Calculated properties

crystal & symmetry & system & theory & remark & result \\
\hline
HgK$_2$Cs$_2$Sb$_2$(11-20) & R-3m & 9.1 Å film & TM & doubtful: it includes the strain energy of another functional's geometry & surface energy 0.2 J/m² \\
α-NiK$_3$O$_2$ & - & Co substitutional on Ni (Co$_{Ni}$), 1 in 4 & r2SCAN & - & net spin moment of the cell 5 μB; largest spin moment on one atom 1.742 μB \\